DFT results

clean tungsten (110) surface, reaction [C5H4N]* + MoO2Cl2 → Cl* + [C5H4N]MoO2Cl* at a full inhibitor layer of pyridine (bound by pyridine → C5H4N* + ½ H2; 4.7 per nm²), less one molecule per cell,, 1.48 nm² cell, gas at 10 Pa by transition-state theory on r2SCAN+rVV10 (remark: not checked against measurements; from a constrained structure, not a true saddle; the product can fall back, so it assumes a further step that takes 1 s; with estimated vibrations) => log10 of the net rate per site in s⁻¹ at 250 °C, ignoring competing reactions -0.3, log10 of the net rate per site in s⁻¹ at 400 °C, ignoring competing reactions -0.3, log10 of the net rate per site in s⁻¹ at 550 °C, ignoring competing reactions -0.2
amorphous SiO₂ surface bearing 4.1 OH groups per nm², reaction O-H* + Hf(NMe2)4 → O-Hf(NMe2)3* + HNMe2 (Hf(NMe2)4 = tetrakis(dimethylamido)hafnium) at a full inhibitor layer of bis(dimethylamino)dimethylsilane (bound by SiMe2(NMe2)2 + H* → SiC4H12N* + C2H7N; 2.1 per nm²), 1.45 nm² cell, gas at 10 Pa by transition-state theory on r2SCAN+rVV10 (remark: not checked against measurements; one patch of a glass that a learned potential made; the slab has a lower form; with estimated vibrations) => log10 of the net rate per site in s⁻¹ at 150 °C, ignoring competing reactions -1.6, log10 of the net rate per site in s⁻¹ at 250 °C, ignoring competing reactions -2.1, log10 of the net rate per site in s⁻¹ at 350 °C, ignoring competing reactions -2.4
bare Ru(0001), reaction [C2H5S]* + Ru(EtCp)2 → EtCp* + [C2H5S]Ru(EtCp) (Ru(EtCp)2 = bis(ethylcyclopentadienyl)ruthenium) at a full inhibitor layer of ethanethiol (bound by EtSH → C2H5S* + ½ H2; 6.3 per nm²), less one molecule per cell,, 1.57 nm² cell, gas at 10 Pa by transition-state theory on r2SCAN+rVV10 (remark: not checked against measurements; from a constrained structure, not a true saddle; the final products' energy is unknown; with estimated vibrations) => log10 of the net rate per site in s⁻¹ at 150 °C, ignoring competing reactions -54.5, log10 of the net rate per site in s⁻¹ at 250 °C, ignoring competing reactions -44.4, log10 of the net rate per site in s⁻¹ at 350 °C, ignoring competing reactions -37.5
amorphous Si3N4 with 4.3 NH2 and 4.3 NH per nm², reaction RuO4 → RuO4* (in which the surface's Si-N bond parts) at a full inhibitor layer of HCOOH (bound by HCOOH + NH2* → CHO2* + NH3; 4.3 per nm²), less one molecule per cell,, 1.16 nm² cell, gas at 10 Pa by transition-state theory on optB88-vdW//r2SCAN+rVV10 (remark: not checked against measurements; a higher saddle may lie on the way; from a constrained structure, not a true saddle; its edge-sharing tetrahedra may be unusually reactive; one patch of a glass that a learned potential made; other bonds change too; the product can fall back, so it assumes a further step that takes 1 s; the slab has a lower form; with estimated vibrations) => log10 of the net rate per site in s⁻¹ at 150 °C, ignoring competing reactions -23.5, log10 of the net rate per site in s⁻¹ at 250 °C, ignoring competing reactions -18.9, log10 of the net rate per site in s⁻¹ at 350 °C, ignoring competing reactions -16.9
TiN (100), bare, reaction SiMe2(nBu)(NMe2) → C8H20NSi* + H* (by C-H scission, on the surface's metal atoms; SiMe2(nBu)(NMe2) = butyl(dimethylamino)dimethylsilane), 1.16 nm² cell, gas at 10 Pa by transition-state theory on r2SCAN+rVV10 (remark: this method missed its lab check on sticking probabilities; assumes that the H is carried off; crowded by its periodic images) => log10 of the net rate per site in s⁻¹ at 150 °C, ignoring competing reactions -4.0, log10 of the net rate per site in s⁻¹ at 250 °C, ignoring competing reactions -3.2, log10 of the net rate per site in s⁻¹ at 350 °C, ignoring competing reactions -3.3, log10 of the net rate per site in s⁻¹ at 450 °C, ignoring competing reactions -3.4
amorphous HfO₂ surface bearing 6.7 OH groups per nm², reaction MoF6 → MoF5* + F* (with one of the surface's O pulled off it and onto the Mo in the product's settled form), 1.19 nm² cell, gas at 10 Pa by transition-state theory on optB88-vdW//r2SCAN+rVV10 (remark: r2SCAN+rVV10 missed its lab check on sticking probabilities; a higher saddle may lie on the way; includes a rearrangement of the surface; one patch of a glass that a learned potential made; other bonds change too) => log10 of the net rate per site in s⁻¹ at 150 °C, ignoring competing reactions 4.2, log10 of the net rate per site in s⁻¹ at 250 °C, ignoring competing reactions 4.2, log10 of the net rate per site in s⁻¹ at 350 °C, ignoring competing reactions 4.2, log10 of the net rate per site in s⁻¹ at 450 °C, ignoring competing reactions 4.1
clean molybdenum (110) surface, reaction TaCl5 → TaCl4* + Cl* at a full inhibitor layer of aniline (bound by aniline → C6H6N* + ½ H2; 2.6 per nm²), 1.54 nm² cell, gas at 10 Pa by transition-state theory on optB88-vdW//r2SCAN+rVV10 (remark: not checked against measurements; an unconfirmed saddle; the inhibitors move aside, over an unknown barrier; the product can fall back, so it assumes a further step that takes 1 s; with estimated vibrations) => log10 of the net rate per site in s⁻¹ at 250 °C, ignoring competing reactions -10.1, log10 of the net rate per site in s⁻¹ at 400 °C, ignoring competing reactions -10.9, log10 of the net rate per site in s⁻¹ at 550 °C, ignoring competing reactions -11.4
amorphous Al₂O₃ surface bearing 7.2 OH groups per nm², reaction O-H* + Hf(NMe2)4 → O-Hf(NMe2)3* + HNMe2 (Hf(NMe2)4 = tetrakis(dimethylamido)hafnium) at a full inhibitor layer of bis(dimethylamino)dimethylsilane (bound by SiMe2(NMe2)2 + H* → SiC4H12N* + C2H7N; 1.8 per nm²), less one molecule per cell,, 1.11 nm² cell, gas at 10 Pa by transition-state theory on HSE06-D3(BJ)//r2SCAN+rVV10 (remark: not checked against measurements; crowded by its periodic images; one patch of a glass that a learned potential made; other bonds change too; the slab has a lower form; with estimated vibrations) => log10 of the net rate per site in s⁻¹ at 150 °C, ignoring competing reactions 4.1, log10 of the net rate per site in s⁻¹ at 250 °C, ignoring competing reactions 4.1, log10 of the net rate per site in s⁻¹ at 350 °C, ignoring competing reactions 4.0